1. KAgCdS2 [P2/c], neutral S interstitial, 30-atom cell: HSE06 hybrid DFT displacement d<sub>max</sub> of the most displaced host atom 1.069 angstrom